* Zn3Ga2RuLa3 (P-62m): SOGGA mean atomic volume 20.7 Å³ per atom
* cesium orthovanadate (Imm2): LAK mean atomic volume 24.2 Å³ per atom
* BiGdLaO2 (P4/mmm): MACE-MPA-0 (machine-learned potential) mean atomic volume 22.5 Å³ per atom
* Al2Ni2AgCu (Amm2): r²SCAN volumetric mass density 7.431 g cm⁻³, average distance from each atom to its closest neighbor 2.475 Å, a-axis length 2.906 Å, lattice parameter b 4.219 Å, lattice constant c 12.49 Å, average Ag-site bond length (12 nearest neighbors) 2.710 Å
* HgIrLi2 (I4/mmm): PET-OMat-S (machine-learned potential) compression modulus 86 GPa
* InSeF (C2/m): SevenNet-0+D3(BJ) (machine-learned potential) formation energy -1.43 eV per atom
* Ti2Br3ClI2 (Pm), sheared by +3% between the [001] and [010] axes: r2SCAN+D3(BJ) calculated band gap Eg 0.39 eV
* W3Ta5 (R32), +2% [0001] uniaxial strain, lateral dimensions fixed: EAM (force field) energy relative to the unstrained structure 6.451 meV/atom, σ (uniaxial, tension positive) 5.842 GPa
* Ir6MoMn (P-6m2), spin-parallel state: LDA mean atomic volume 13.6 Å³ per atom
* Ga2NP (Cm): r²SCAN calculated direct band gap 0.336 eV
* FeHfBa2O6 (Fm-3m): WC density of states within about 0.2 eV of the Fermi energy 0.401 states/eV per atom, spin polarization P close to the Fermi level -99.98 %, maximum spin magnetic moment on a single atom 1.642 μB
* In5MnLa (P4/mmm), (100) in-plane biaxial strain of +1%: AM05 density of states within about 0.2 eV of the Fermi energy 0.637 states/eV per atom, spin polarization P close to the Fermi level -28.96 %, maximum spin magnetic moment on a single atom 2.975 μB